Simulation summary

PBEsol predicts that monoclinic ordered NiGe0.5Si0.5 (010) in #11 (5.1 Å thick film) (remark: doubtful: it includes the strain energy of another functional's geometry) has an E_surf of 1.97 J m⁻². PBE predicts that cubic Li2AgPd (110) in #225 (4.2 Å thick film) (remark: doubtful: it includes the strain energy of another functional's geometry) has an E_surf of 0.85 J m⁻². PBE gives trigonal TaNbCN (11-20) in #156 (9.0 Å thick film) an E_surf of 2.68 J m⁻². revPBE gives the (100) surface of Ni3Sb in Pmmn (8.4 Å film) (remark: doubtful: it includes the strain energy of another functional's geometry) an E_surf of 0.90 J m⁻². revTPSS predicts that rhombohedral Al5PAs3Sb (11-20) in #160 (6.1 Å thick film) (remark: doubtful: it includes the strain energy of another functional's geometry) has an E_surf of 0.74 J m⁻². PBE+D3(BJ) gives the (0001) surface of NaBi3 in P63/mmc (8.4 Å film) (remark: doubtful: it includes the strain energy of another functional's geometry) an E_surf of 0.46 J m⁻². PET-OMat-S (machine-learned potential) gives w-boron nitride (10-10) in #186 (6.6 Å thick film) an E_surf of -0.59 J m⁻². PET-OMAD-S (machine-learned potential) predicts that trigonal PdPtSbI (11-20) in #156 (4.2 Å thick film) has an E_surf of 0.37 J m⁻². SCAN predicts that t-tellurium (0001) (9.9 Å thick film) (remark: doubtful: it includes the strain energy of another functional's geometry) has an E_surf of 0.38 J m⁻². r²SCAN predicts that rhombohedral InGa2Al2Sb5 (11-20) in #160 (8.8 Å thick film) has an E_surf of 0.53 J m⁻². SevenNet-l3i5 (machine-learned potential) gives face-centered cubic platinum (001) (4.0 Å thick film) an E_surf of 1.80 J m⁻². In the lab, Pt (Fm-3m) shows a mean surface energy of 2.28 J/m² (solid at melting point). PET-OMat-S (machine-learned potential) predicts that monoclinic CuZnS4 (001) in #14 (8.9 Å thick film) has an E_surf of 0.16 J m⁻².